DFT results

When Ta2VC3 (Immm, No. 71) is calculated with rSCAN (remark: doubtful: it includes the strain energy of another functional's geometry), the TaC–VC mixing energy (Fm-3m endmembers as reference) is 29.12 meV atom⁻¹.